DFT results

Formula	Space group	Case	Method	Remark	Result
reaction Ti(CH2)(CH3)Cp2* → Ti(CH3)Cp2* + CH2* on Si-terminated TiSi(210) (axes b < c < a)	-	-	harmonic transition-state theory on optB88-vdW//rev-vdW-DF2	the same calculation in rev-vdW-DF2 missed its lab check on barriers	log10 of the forward rate constant in s⁻¹ (200 °C) 5.0; log10 of the forward rate constant in s⁻¹ (300 °C) 6.5; log10 of the forward rate constant in s⁻¹ (400 °C) 7.5; log10 of the backward rate constant in s⁻¹ (300 °C, per site at unit coverages) 5.0
reaction Si2Cl6* → 2 SiCl3* on Si-terminated CoSi2(111) precovered with 3.4 acac per nm²	-	1.49 nm² cell, acac: acetylacetonate	harmonic transition-state theory on r2SCAN+rVV10//rev-vdW-DF2	the same calculation in rev-vdW-DF2 missed its lab check on clean surfaces' barriers; the layer has a lower arrangement that the search missed; counts from the reactant's rearranged layer; the top may be too high, as its layer is in a higher form than the reactant's; the barrier may be too low, as DFT didn't follow the whole path; may be too fast, as any rise to the separated fragments isn't counted	log10 of the reaction probability per collision from the gas (300 °C, if the layer doesn't block it) -21.7
amorphous Al2O3 surface at a coverage of 7.2 F atoms per nm²	-	surface Al atom (bonded to F and 4 O, and to C of the adsorbate; 1.7 Å below the adsorbate-free surface's top heavy atom) beside intact adsorbed Pt(MeCp)Me3, coverage 0.90 per nm²	PBEsol ΔSCF on r2SCAN+rVV10 geometries	its lab check passed, but had no case like this; one small patch, and a learned potential made the glass; the surface is metastable, as it has a lower form	core-level Al 2p3/2 binding-energy shift (relative to the substrate's own line) 0.14 eV
O at a subsurface interstitial site of the CsCl-structured RuSi(110) surface terminated by both Ru and Si	-	the most weakly bound atom of an adsorbed layer of 9.6 O atoms/nm² (7 per cell), with the others left on the surface, most stable site 2.15 to 4.3 Å deep	BEEF-vdW on rescaled rev-vdW-DF2 geometries	the same calculation in rev-vdW-DF2 missed its lab check on pure metals; the layer reconstructs the surface, and other reconstructions may be lower; a whole plane shifted sideways, so it may depend on the slab's size; reference state: metastable, as a structure with another adatom moved lies lower	energy relative to O on the surface 2.95 eV
bare GaN (10-10) substrate	-	surface Ga atom (bonded to 3 N, and to 2 F of the adsorbate; level with the adsorbate-free surface's top heavy atom) beside intact adsorbed MoF6, coverage 1.01 per nm²	HSE06 ΔSCF on r2SCAN+rVV10 geometries	its lab check passed, but had no case like this; its calibration, in a metal, may not carry over	core-level Ga 2p3/2 binding energy (from the vacuum level of the adsorbate-free surface, calibrated to one measured line) 1122.93 eV
bixbyite yttrium oxide	-	Hf on the Y site, on the Y site with 6 O neighbours at a mean 2.28 Å, net spin 0 μB at charge +1 and 1 μB at charge 0, in a metastable form at charge +1	HISS	such values missed their lab check	relaxation energy (charge +1, from the geometry of charge 0) 1.41 eV; Huang Rhys factor (charge +1, from the geometry of charge 0) 36; effective phonon energy (charge +1, along the +1/0 configuration coordinate) 34 meV; effective phonon energy (charge 0, along the +1/0 configuration coordinate) 34 meV
the reaction CHCHCCHCH* → CHCHCCHC* + H* on Rh(100)	-	-	RPBE//rev-vdW-DF2	-	activation barrier from the adsorbed reactant 1.03 eV
Pca2₁ HfO2 with Ca on 3.12% and Mo on 3.12% of the cation sites	-	stress-free, one quasi-random Hf30CaMoO64 cell	r2SCAN+rVV10	-	mean Bader charge of Ca 1.58 e; mean Bader charge of Hf 2.73 e; mean Bader charge of Mo 2.85 e; mean Bader charge of O -1.35 e
monoclinic gallium oxide	-	pair made of Cl on the O site and Mg on the Ga site, charge +1, spin 1/2, on the O site with 3 Ga at a mean 1.91 Å and the Ga site with 6 O at a mean 2.00 Å, about C1 symmetry, nucleus: Cl with 2 Ga at 2.24 to 2.40 Å and 1 Mg at 2.40 Å, part of the defect, 3.14 Å from the atom with the most spin	r2SCAN on HSE06 geometries	the isotropic part lacks core polarization; in a test radical the isotropic part was over 25% off the all-electron value	isotropic ³⁵Cl hyperfine coupling a -1.07 MHz; axial ³⁵Cl hyperfine coupling b (A∥ = a + 2b) -0.14 MHz
clean AlN(10-10) surface	-	reaction SiH2Cl2(g) → SiH2Cl* + Cl* (dissociative adsorption; SiH2Cl goes to the N atom and Cl to the Al atom) at two bonded surface atoms (bare Al and bare N), 1.23 nm² cell	r2SCAN+rVV10	the path is probably at a poor site; charges from the smooth valence density	total Bader charge of the atoms that came from the gas (with the products adsorbed) -0.13 e
monoclinic hafnium oxide	#14	pair made of In on the Hf site and Ta on the Hf site, in its lowest form at each charge	HSE	not checked against measurements	transition level above valence band (+1/0) 0.36 eV; pressure coefficient of the transition level's height above the valence band (+1/0) -6 meV/GPa; pressure coefficient of the transition level's depth below the conduction band (+1/0) 7 meV/GPa
am-InGaZnO4 with a surface OH concentration of 6.9 per nm²	-	surface O atom (bonded to H and In; accepting an H bond from O, donating an H bond to O; level with the adsorbate-free surface's top heavy atom) beside the adsorbed product of the step O-Si(OEt)3* + H2O → O-Si(OH)(OEt)2* + EtOH (earlier: Si(OEt)4 binds at O-H and loses OEt as EtOH), coverage 0.86 per nm²	HSE06 ΔSCF on r2SCAN+rVV10 geometries	its lab check passed, but had no case like this; one small patch, and a learned potential made the glass; the surface is metastable, as it has a lower form; the product may have lower forms	core-level O 1s binding energy (from the vacuum level of the adsorbate-free surface, calibrated to one measured line) 535.39 eV; core-level O 1s binding-energy shift (relative to the substrate's own line) 0.86 eV
Al1 Sc1	#221	suspended (100)-oriented film, 0.51 nm in thickness,, 3 atomic layers, both faces Al-terminated, 300 K, current along [010], by projection on atomic spheres	r²SCAN	another spin state competes	share of the ballistic conductance (layer 1 from the top, Al) 15.0 %; share of the ballistic conductance (layer 2 from the top, Sc) 70.1 %
GeAsSe	Pnna	interstitial O	r2SCAN+rVV10 with HSE06 band edges	a charge may not be stable; a lower state may be missing	transition level below conduction band (0/-2) 0.26 eV
amorphous In-Ga-Zn oxide (In:Ga:Zn = 3:2:1)	-	Zn atom (bonded to 4 O; 3.38 Å from the defect) at interstitial H (charge -1; as H on metal; nearest metals Zn at 1.7 Å, In at 2.0 Å, Ga at 3.0 Å, In at 3.3 Å and Zn at 3.4 Å)	HSE06 on r2SCAN geometries	such values missed their lab check; a learned potential made the glass; usually not the lowest form at this charge; includes a lasting rearrangement of the glass	quadrupole coupling C_Q of ⁶⁷Zn 15.3 MHz
amorphous Si4O5N2	-	one NH3 molecule, at one cell's bottleneck, in a ring of 7 Si, 3 N and 4 O atoms, centred 1.95 Å from the nearest atom of the undisturbed glass, closest contact H to O 2.32 Å	r2SCAN+rVV10	a learned potential made the glass	length of the hop over the barrier 2.2 Å; largest net move of an atom of the glass in the hop over the barrier 0.7 Å; barrier of that single hop from its shallower side (at coarser settings) 0.35 eV; barrier of that single hop from its deeper side (at coarser settings) 0.37 eV